Simulation summary

We ran PBEsol on HSE06 geometries on Cr on Hf's site in HfZrO4 (space group Pc) (polar orthorhombic phase, Hf and Zr in alternate (001) planes, charge -2, spin 2, about C1 symmetry, nucleus: O with 2 Zr at 2.06 to 2.18 Å and 1 Hf at 2.11 Å, 2.5 Å from the atom with the most spin) and found that its isotropic ¹⁷O hyperfine constant A$_{iso}$ is -7.98 MHz, its anisotropic ¹⁷O hyperfine coupling constant b (A∥ = a + 2b) is -1.01 MHz and its atomic spin population (Voronoi partitioning) is 0.044 electrons.